We ran r2SCAN+rVV10 on Pca2₁ ZrO2 with 12.5% Ce on the cation sites ((001) film at -2% biaxial strain, one quasi-random Zr28Ce4O64 cell) and found that its mean Bader charge of O is -1.32 e.